Calculated properties

Task: estimate the r²SCAN result for Pca2₁ HfO₂ with 3.12% Ba on cation sites, compensated by vacancies on 1.56% of O sites (in-plane lattice fixed to the polar phase's (001) plane at +2% biaxial strain, most stable orientation of this phase, one Hf₃₁BaO₆₃ special quasirandom structure) (remark: not checked against measurements).
Answer: minimum pseudocubic lattice parameter 4.987 Å, intermediate pseudocubic lattice constant 5.134 Å and longest edge of the pseudocubic cell 5.375 Å

Task: estimate the DD-PBE0 on HSE06 geometries result for fluorine at the oxygen position in theta-Al₂O₃ (charge 0, spin 1/2, on the O site with 3 Al at a mean 1.79 Å, about Cs symmetry, nucleus: O with 3 Al at 1.75 to 1.87 Å, 1.75 Å from the atom with the most spin, mean of 2 alike) (remark: this charge is never the stable one).
Answer: ¹⁷O Fermi contact term -68.7 MHz, b(¹⁷O) in A∥ = a + 2b -6.40 MHz, ¹⁷O NQCC 2.68 MHz and net unpaired spin inside the atomic Voronoi polyhedron 0.052 electrons

Q: What does scalar-relativistic r2SCAN give for an isolated pair of neutral C and V atoms (lowest electronic state found, the interaction energy over the bare nuclei's repulsion) (remark: not checked against measurements)?
A: The Coulomb screening function at an internuclear distance of 0.1 Å is 0.506, the Coulomb screening function at an internuclear distance of 0.125 Å is 0.443, the Coulomb screening function at an internuclear distance of 0.15 Å is 0.391, the Coulomb screening function at an internuclear distance of 0.2 Å is 0.305, the Coulomb screening function at an internuclear distance of 0.25 Å is 0.237 and the Coulomb screening function at an internuclear distance of 0.3 Å is 0.187.

Task: estimate the r2SCAN-D4//ωB97X-D3(BJ) result for the pre-reactive complex for HfCl₄ + SiH₃NHSiH₃ → Hf(N(SiH₃)₂)Cl₃ + HCl (gas phase) (singlet; second reactant: a molecular model of an imide bridge; surface modeled: silicon nitride) (remark: not checked against measurements).
Answer: H − H(separated reactants) at 298 K -53.3 kJ/mol